{"formula": "rock-salt ZrN", "sg": "Fm-3m", "case": "spin-orbit: if heavy", "xc": "r²SCAN", "phonon-limited resistivity at 300 K along the most conductive direction (r2SCAN, with any spin-orbit correction) [uOhm cm]": 14.20, "resistivity anisotropy ρ_max/ρ_min (r2SCAN, with any spin-orbit correction)": 1.00, "r2SCAN Ziman electron-phonon resistivity at 77 K, SOC-corrected where applicable [uOhm cm]": 1.37, "temperature coefficient of the phonon-limited resistivity at 300 K (r2SCAN, with any spin-orbit correction) [% per K]": 0.421, "Drude momentum relaxation time of electrons at 300 K in r2SCAN, with any spin-orbit coupling correction included [fs]": 4.4, "ω_p (r2SCAN + SOC correction, if any) [eV]": 8.90}